DFT results

crystal; space group; functional; stiffness matrix element C11 [GPa]; stiffness matrix element C12 [GPa]; stiffness matrix element C13 [GPa]; stiffness matrix element C22 [GPa]; stiffness matrix element C23 [GPa]; stiffness matrix element C33 [GPa]
PdSn4P2; P2/m; r²SCAN+rVV10; 130; 36.7; 43.7; 105; 62.9; 116
V6Ge5; Ibam; r2SCAN; 274; 83.4; 41.9; 249; 37.5; 265